Q: What does rev-vdW-DF2 on r2SCAN+rVV10 geometries give for the reaction Na-O + NH3 → Na-NH2 + H-O of one molecule with one Na-O bond in Na2Si2O5 in non-crystalline form (scissile Na–O bond of 2.2 Å, picked for low TS and product energy, attacked Na bound to 3 O, leaving O bound to 1 Si and 2 Na at angles of 87° and 145° to the bond) (remark: the same calculation in r2SCAN+rVV10 missed its lab check on reaction energies; a learned potential made the glass; other bonds change too; the search is unsure in glasses with a metal; includes a lasting rearrangement of the glass)?
A: The product-state energy with the free molecule plus empty glass as the zero of energy (negative = more stable) is 0.46 eV.

Task: estimate the r2SCAN+rVV10//rev-vdW-DF2 result for the reaction NiHCl* + H* → NiCl* + H2* on Al-terminated Ni2Al3(10-11) (remark: this method puts whole depositions too far uphill).
Answer: ΔE_rxn (species adsorbed separately) 0.97 eV

Task: estimate the PBE0-D3(BJ) on r2SCAN+rVV10 geometries result for the reaction P-O + CH3OH → P-OCH3 + H-O of one molecule with one P-O bond in P-doped silica glass (PSG, atomic P/Si = 1/8, Si32P4O74 supercell) (lowest value found among bonds of this type) (remark: the same calculation in r2SCAN+rVV10 missed its lab check on reaction energies; the glass is a bond-switching model).
Answer: product-state energy with the free molecule plus empty glass as the zero of energy (negative = more stable) -0.81 eV

Task: estimate the RPBE//rev-vdW-DF2 result for the reaction HCOOH* → HCO* + OH* on Ru(0001) precovered with 1.3 chd per nm² (1.59 nm² cell, chd: 1,3-cyclohexadiene) (remark: not checked against measurements; an adsorbed state may be short-lived; the search may have missed a lower arrangement of the layer).
Answer: ΔE_rxn (species adsorbed separately) -0.22 eV

Task: estimate the optB88-vdW//rev-vdW-DF2 result for the reaction AlH2Br* → AlH2* + Br* on W(110) (remark: this method puts whole depositions too far uphill).
Answer: ΔE_rxn (species adsorbed separately) -0.15 eV

Q: What does optB88-vdW//rev-vdW-DF2 give for the dissociation of adsorbed SiHBr into adsorbed SiBr and H on Mo/Si-terminated tetragonal MoSi2(110) (remark: not checked against measurements)?
A: The ΔE_rxn (species adsorbed separately) is -0.07 eV.

Task: estimate the RPBE//r2SCAN+rVV10 result for the reaction InMe3 → InMe2* + Me* (dissociative adsorption) on unpassivated Ge(100) p(2×2) surface with buckled dimers (1.28 nm² simulation cell) (remark: not checked against measurements).
Answer: reaction energy relative to the separated reactants -1.25 eV and best-site reaction energy, separated reactants to product (best of the sites found) -1.25 eV

Q: What does PBE0-D3(BJ) on r2SCAN+rVV10 geometries give for the reaction W-O + HF → W-F + H-O of one molecule with one W-O bond in WO3 in non-crystalline form (attack at the W of one WO6 unit, 1.93 Å bond taken as typical, leaving O shared by 2 W with a bridging angle of 109°) (remark: the same calculation in r2SCAN+rVV10 missed its lab check on reaction energies; a learned potential made the glass; its cells are open ones, with large voids; the search is unsure in glasses with a metal; the attacked bond doesn't fully break)?
A: The product-state energy with the free molecule plus empty glass as the zero of energy (negative = more stable) is -0.13 eV.

Q: What does RPBE//rev-vdW-DF2 give for the reaction CH2CH* → CH2C* + H* on Al/Ru-terminated RuAl(110) (remark: not checked against measurements)?
A: The ΔE_rxn (species adsorbed separately) is -0.34 eV.

Task: estimate the optB88-vdW//rev-vdW-DF2 result for HCOOH* → CHOH* + O* on Ir(211) precovered with 12.8 F/nm² (periodic surface cell of 1.09 square nanometres) (remark: not checked against measurements; the layer rearranges into a higher form than its reference, and a lower one may exist).
Answer: ΔE_rxn (species adsorbed separately) 0.61 eV

Task: estimate the RPBE//rev-vdW-DF2 result for the forward step Co(CH3C(O)CC(CH3)O)* → Co* + CH3C(O)CC(CH3)O* on the mixed Co/Si-terminated CoSi2(110) surface (remark: this method puts whole depositions too far uphill; the surface itself rearranges).
Answer: ΔE_rxn (species adsorbed separately) -0.43 eV

Q: What does optB88-vdW//rev-vdW-DF2 give for the reaction CHCHCHCC* → CHCHCH* + C2* on Al/Cu-terminated η2-CuAl(001) (axes b < c < a) (remark: not checked against measurements; the surface itself rearranges)?
A: The ΔE_rxn (species adsorbed separately) is 0.32 eV.